Calculated properties

* ScZr2Fe (Pnma): AM05 near-Fermi-level density of states (DOS, window half-width ≈ 0.4 eV) 1.128 states/eV per atom